Computed values

[CCSD(T)//ωB97X-D3(BJ)] gas-phase ion-pair formation e⁻ + n-C5H12 → nBu⁺ (rearranged) + CH3⁻ + e⁻, parent molecule: pentane (remark: not checked against measurements): thermochemical threshold energy at 0 K = 10.84 eV
[hybrid DFT (HSE06)] CuAu-type InGaAs2, La_i, ordered alloy, lowest-energy configuration along the migration path (remark: a rival form or path lies close; not checked against measurements): lowest principal value of the elastic dipole (positive if it expands the crystal) (charge +3, Fermi level at the valence band top) = 12.6 eV, middle principal value of the elastic dipole (positive if it expands the crystal) (charge +3, Fermi level at the valence band top) = 19.5 eV, highest principal value of the elastic dipole (positive if it expands the crystal) (charge +3, Fermi level at the valence band top) = 22.1 eV
[PBEsol ΔSCF on r2SCAN+rVV10 geometries] a-SiO2 (4.1 OH/nm²), C atom (in C5H13O2Si; bonded to 2 H, C and Si) of the adsorbed product of the step O-H* + Si(nPr)(OMe)3 → O-Si(nPr)(OMe)2* + MeOH, 0.69 nm⁻² coverage (remark: its lab check passed, but had no case like this; one small patch, and a learned potential made the glass; the surface is metastable, as it has a lower form; the product may have lower forms): core-level C 1s binding energy (from the vacuum level of the adsorbate-free surface, calibrated to one measured line) = 290.44 eV
[harmonic transition-state theory on optB88-vdW//rev-vdW-DF2] reaction Ru(Me-amd)2(CO)2* → Ru(CH3NC(CH2)NCH3)(Me-amd)(CO)2* + H* on Ru(10-11), Me-amd: N,N'-dimethylacetamidinate (remark: the same calculation in rev-vdW-DF2 missed its lab check on barriers): log10 of the forward rate constant in s⁻¹ (200 °C) = 10.2, log10 of the forward rate constant in s⁻¹ (300 °C) = 10.7, log10 of the forward rate constant in s⁻¹ (400 °C) = 11.1, log10 of the backward rate constant in s⁻¹ (300 °C, per site at unit coverages) = 7.9, log10 of the reaction probability per collision from the gas (300 °C) = 0.0
[LAK ΔSCF on r2SCAN geometries] amorphous InGaZnO4 of low density (5.53 g/cm³), Zn atom (with a share of the trapped electrons; neighbours O at 1.88 Å; H at 1.64 Å; nearest metal In at 2.58 Å; 1.64 Å from the defect) at an O vacancy holding one H (charge -1; as H on metal; the missing O was bonded to 1 Ga and 2 Zn; nearest metals Zn at 1.8 Å, Zn at 2.5 Å, Ga at 2.7 Å, Zn at 3.4 Å and Ga at 3.8 Å) (remark: not checked against measurements; a learned potential made the glass; metals trap two of the electrons, and in HSE06 such forms are almost never as stable as charge +1; without the cell's charged background, about 0.2 eV higher per unit of positive charge): core-level Zn 2p binding-energy shift (relative to its element's mean in the defect-free film) = 0.48 eV
[rev-vdW-DF2] CH2CH(C)O* + O* -> CHCH(C)O* + OH* on Rh (211) (remark: this method missed its lab check): activation barrier from the separately adsorbed reactants = 1.56 eV
[LC-ωPBE-D3(BJ)/SMD//B3LYP-D4] the aqueous cleavage of the Si-C bond of Si(OH)3-CH3 (a cluster model of a low-k organosilicate) by HF with H3O⁺, 3 further explicit waters, etchant at 1 mol/L, its parts already together, an alternative to the lowest path found, dissociative path (remark: this method missed its lab check): Gibbs energy barrier at 25 °C (largest rise from the reactants or any minimum reached first) = 171.0 kJ/mol
[rev-vdW-DF2] MoCl5* + Al* -> MoCl4* + AlCl* on Mo (110) (remark: this method missed its lab check; close to its periodic image, so may depend on the cell's size; only an estimate, as no saddle converged; further bonds break past the saddle): activation barrier from the separately adsorbed reactants = 0.34 eV
[HSE06-D3(BJ)//r2SCAN+rVV10] amorphous Si3N4 with 4.3×10¹⁴ cm⁻² NH2 and 4.3×10¹⁴ cm⁻² NH, reaction [C8H17O3P]H* + RuO4 → [C8H17O3P]ORuO2(OH)* at a full inhibitor layer of octylphosphonic acid (bound by OctPO3H2 + NH2* → PC8H18O3* + NH3; 4.3 per nm²), 1.16 nm² supercell (remark: not checked against measurements; its edge-sharing tetrahedra may be unusually reactive; its electronic state is in doubt; one patch of a glass that a learned potential made; the slab has a lower form): transition-state energy (relative to the separated reactants) = 0.50 eV, activation barrier (from the adsorbed state) = 0.89 eV
[LAK on r2SCAN geometries] amorphous oxide with a metal composition of In:Ga:Zn = 1:1:4, Zn atom (bonded to 4 O; 3.29 Å from the defect) at interstitial H (charge +1; as a hydroxyl; nearest metals Zn at 2.3 Å, Ga at 2.4 Å, Ga at 2.7 Å, Zn at 2.8 Å and Zn at 3.2 Å) (remark: such values missed their lab check; a learned potential made the glass; includes a lasting rearrangement of the glass): quadrupole coupling C_Q of ⁶⁷Zn = 40.2 MHz
[r2SCAN+rVV10] Wulff shape of cubic (Fm-3m) ZrO2, bare, built from the faces (100), (110), (111) (remark: not checked against measurements; rests on films that keep their phase only while their symmetry is held): area share of the (111) faces = 100 %, area share of the (100) faces = 0.0 %, area share of the (110) faces = 0.0 %
[r2SCAN+SOC] Chevrel-phase YMo6S8, at the r2SCAN equilibrium geometry: mean Fermi velocity = 2.01 ×10⁵ m/s
[r2SCAN+rVV10] (211) surface of antipolar orthorhombic (Pbca) Hf0.5Zr0.5O2, long axis a, with water at a chemical potential of -1.0 eV from a free molecule's energy at 0 K, lowest termination found (remark: not checked against measurements): water coverage = 8.9 H2O per nm²
[r2SCAN+rVV10] oxygen-deficient ferroelectric o-phase Hf0.5Zr0.5O2 (Pca2_1), uncompensated, O-site vacancy fraction 4.69%, stress-free, Hf16Zr16O61 SQS supercell, one configuration (remark: not checked against measurements): mean static permittivity (at fixed strain) = 22.9, mean optical permittivity = 5.51, static permittivity along the long axis a (at fixed strain) = 20.4, static permittivity along b (at fixed strain) = 24.6, static permittivity along the polar axis c (at fixed strain) = 23.8
[rev-vdW-DF2] reaction Ir(acac)3* → Ir(CH3C(O)CC(CH3)O)(acac)2* + H* on Ir(111) precovered with 23.6 B per nm², 1.61 nm² cell, acac: acetylacetonate (remark: the search may have missed a lower arrangement of the layer): C-H distance in the transition state (breaking bond) = 1.56 Å, magnitude of the transition state's imaginary frequency (rigid slab) = 1173 cm-1, net Bader charge on the adsorbate in the transition state = -0.28 e, zero-point correction to the forward barrier = -0.13 eV
[PBE0-D3(BJ)] gas-phase reaction MoCpMe(CO)3 + NH3 → MoCp(NH2)(CO)3 + CH4 (remark: not checked against measurements; the barrier from the reactants' complex may be much higher): activation enthalpy at 298 K (one step, from separated reactants) = 220.6 kJ/mol, activation entropy at 298 K and 1 bar (one step, from separated reactants) = -135 J/(mol K)
[HSE06 ΔSCF on r2SCAN+rVV10 geometries] a-Al2O3 (7.2 OH/nm²), S atom (bonded to H and C, and to Al of the surface) of intact adsorbed EtSH, 0.90 nm⁻² coverage (remark: its lab check passed, but had no case like this; one small patch, and a learned potential made the glass; the surface is metastable, as it has a lower form): core-level S 2p3/2 binding energy (from the vacuum level of the adsorbate-free surface, calibrated to one measured line) = 169.47 eV
[DFT-PBEsol] substitutional S on the Ru site at the Σ5(210)[001] symmetric tilt grain boundary of CsCl-type RuAl, solute coverage 0.84 atoms/nm² (remark: not checked against measurements): segregation energy from the same sort of site in bulk RuAl (negative if bound) (most stable site) = -2.08 eV
[r2SCAN ΔSCF on r2SCAN+rVV10 geometries] bare Cu(111), Ge atom (bonded to 3 Cu of the surface) of reacted GeCl2 (split into Ge (on Cu) and 2 × Cl (on Cu)), coverage 1.14 per nm² (remark: not checked against measurements; a 3p hole stands in for the 3d one; other products may be lower): core-level Ge 3d5/2 binding-energy shift (relative to Ge bonded to 2 Cl in gaseous GeCl2, after adding the adsorbate-free surface's work function) = -5.37 eV, initial-state part of the Ge 3d5/2 shift (relative to Ge bonded to 2 Cl in gaseous GeCl2, after adding the adsorbate-free surface's work function) = -1.22 eV, final-state (screening) part of the Ge 3d5/2 shift (relative to Ge bonded to 2 Cl in gaseous GeCl2, after adding the adsorbate-free surface's work function) = -4.15 eV
[r2SCAN+rVV10] Be-doped monoclinic Hf0.5Zr0.5O2 (P21/c) with Be on 9.38% of cation sites and charge-compensating vacancies on 4.69% of O sites, stress-free, Zr15Hf14Be3O61 SQS supercell, one configuration: monoclinic angle = 99.1 degrees, volume per cation site = 34.59 Å³
[rev-vdW-DF2] NiH(tmeda)Cl adsorbed on Ni(111), tmeda: tetramethylethylenediamine (remark: this method missed its lab check; some starts fell apart, so it may be short-lived): formation energy (against Ni(s), CH4(g), NH3(g), HCl(g) and H2(g)) = 2.56 eV
[r2SCAN+rVV10 on rescaled rev-vdW-DF2 geometries] Si-terminated CoSi2(111) slab with Rh substituted at one Si site 6.1 Å below the surface (remark: the same calculation in rev-vdW-DF2 missed its lab check on pure metals; the thin clean slab is slightly more stable with its upper planes slid): substitution energy (Rh taken from solid Rh, Si returned to solid Si) = 0.40 eV
[scalar-relativistic r2SCAN] an isolated pair of neutral Tc and Ta atoms, lowest electronic state found, classical scattering by the repulsive part of the potential, by centre-of-mass energy (remark: not checked against measurements): momentum-transfer cross section (at 100 eV) = 4.58 Å², momentum-transfer cross section (at 300 eV) = 3.16 Å², momentum-transfer cross section (at 1000 eV) = 1.90 Å², momentum-transfer cross section (at 3000 eV) = 1.07 Å²
[HSE06 on r2SCAN+rVV10 geometries] polar orthorhombic (Pca21) HfO2 with Ca on 3.12% of the cation sites and compensating vacancies on 1.56% of the O sites, (111) film at -3% biaxial strain, one quasi-random Hf31CaO63 cell, uniform polarization reversal with oxygen crossing the cation planes, through Pbcm (remark: not checked against measurements): switching barrier = 160.5 meV per formula unit